Ba2Pd6AuBi (R-3) / DFT (r2SCAN) / R at λ = 450 nm: 48 % / R at λ = 550 nm: 52 % / R at λ = 633 nm: 51 % / R at λ = 650 nm: 51 %
orthorhombic MgPd6Au5 (#71) / DFT (r2SCAN) / R at λ = 450 nm: 53 % / R at λ = 550 nm: 57 % / R at λ = 633 nm: 61 % / R at λ = 650 nm: 62 %
monoclinic Sr3Ca2Rh2 (#12) / DFT (r2SCAN) / R at λ = 450 nm: 49 % / R at λ = 550 nm: 49 % / R at λ = 633 nm: 54 % / R at λ = 650 nm: 55 %
rhombohedral V2IrN (#160) / DFT (r2SCAN) / R at λ = 450 nm: 67 % / R at λ = 550 nm: 67 % / R at λ = 633 nm: 62 % / R at λ = 650 nm: 62 %